{"compound": "Cu2InAlO4", "space_group": "P2/m", "method": "PBEsol", "electron effective mass [m₀]": 0.57}